Simulation summary

Within r2SCAN meta-GGA, LaAuZn2In intermetallic (I-4m2, #119) is found to have a hyperbolic bandwidth of 0.00 eV and an average imaginary part of the interband relative permittivity (800–2500 nm) of 34.
Tb2CuGe6 (terbium copper germanide) (Amm2, #38) was studied in r2SCAN meta-GGA, where its hyperbolic bandwidth equals 0.00 eV and its average imaginary part of the interband relative permittivity (800–2500 nm) equals 51.